Computed values

| Formula | Space group | System | Functional | Remark | Result |
|---|---|---|---|---|---|
| Al2GaN2P | P3m1 | -1.5% [11-20] uniaxial strain | r2SCAN | - | average strain perpendicular to the loading direction 0.394 % |
| Li2GeSe2Te | Imm2 | +1.5% equibiaxial strain in (001) | SevenNet-0 (machine-learned potential) | - | total energy per atom referenced to zero strain 1.041 meV/atom; avg. in-plane stress (+ = tension) 0.417 GPa |
| Ga2Fe2YC | P4/mmm | - | r2SCAN | - | calculated band gap 0.0 eV |
| Y4S5Te | C2/m | - | PET-OMAD-S (machine-learned potential) | - | enthalpy of formation -1.9 eV per atom |
| VLi2RbO4 | I-42m | - | HSE06 | - | calculated band gap 5.3 eV |
| Zn4CdSe4Te | R3m | +0.8% equibiaxial strain in (11-20) | M08-HX | - | calculated band gap 3.1 eV |
| Zn2CdBeS4 | I-42m | - | HSE06 | - | calculated direct gap Eg,dir 3.449 eV |
| Al2GaIn2Sb5 | I-4m2 | - | LDA | - | enthalpy of formation -0.1 eV per atom |
| CaTiPt2Al | I-4m2 | - | LDA | - | V/N 18 Å³ per atom |
| MgHg6Te7 | R3m | - | PET-MAD-S 1.6+D3(BJ) (machine-learned potential) | without LO-TO splitting | highest-frequency Γ mode without LO–TO splitting 268 cm⁻¹ |
| Zr3LuN4 | Pm-3m | - | OFR2 | - | V/N 12 Å³ per atom |
| Al2PSb | R3m | at 4 GPa | HSE06 | - | calculated direct gap Eg,dir 1.219 eV |